| formula | space group | functional | remark | highest zone-center phonon frequency [cm⁻¹] |
|---|---|---|---|---|
| CaCdPF | P4/nmm | WC | without LO-TO splitting | 327 |